{"formula": "boron suboxide", "sg": "R-3m", "case": "under uniaxial strain of +1.6% in the [1-100] direction, other dimensions fixed", "xc": "PBEsol", "average electron effective mass [m₀]": 0.33}
{"formula": "ordered PbS0.2Te0.8", "sg": "I4/mmm", "case": "under biaxial strain of +1.5% in the (001) plane", "xc": "PBE", "strain energy [meV per atom]": 4.850, "mean in-plane stress (negative in compression) [GPa]": 1.485}
{"formula": "GaTe", "case": "sheet", "xc": "LDA", "ionization energy [eV]": 5.5}
{"formula": "Ti", "sg": "P6/mmm", "case": "-0.5% uniaxial strain along [11-20]", "xc": "PBE", "density of states within about 0.2 eV of the Fermi energy [states/eV per atom]": 0.979, "⟨v_F⟩ [10⁵ m/s]": 2.217, "strain energy [meV per atom]": 0.223, "longitudinal stress in uniaxial tension (+) or compression (−) [GPa]": -0.795}
{"formula": "ordered CoGe0.5Si0.5", "sg": "P21", "case": "[001]–[010] shear strain: +4.5%", "xc": "PBE", "strain energy [meV per atom]": 7.504, "τ [GPa]": 4.550}
{"formula": "ZnMn2O4", "sg": "Imma", "case": "-0.5% biaxial strain in the (001) plane", "xc": "MS2", "net spin moment [Bohr magnetons per atom]": 0.3}
{"formula": "MgZn2Se3", "sg": "P3m1", "case": "using the MgZn2S3 cell parameters", "xc": "PBEsol", "directionally averaged hole effective mass (harmonic mean) [m₀]": 0.370}
{"formula": "α-nickel monosulfide", "case": "under uniaxial strain of +2% in the [1-100] direction, other dimensions fixed", "xc": "LDA", "min. optical phonon freq. at Γ (imag. as negative) [cm^-1]": 84.51}